[r2SCAN+rVV10] a single Mg adatom on Ir(100): closest Ir separation at the energetically most favourable adsorption site = 2.68 angstrom, h_ad at the global-minimum site (zero at the clean surface's outermost atom) = 1.87 angstrom, net atomic charge from Bader analysis at the most stable site = 1.48 e, absolute value of the Hirshfeld-projected spin moment on the adatom, most stable site = 0.00 Bohr magnetons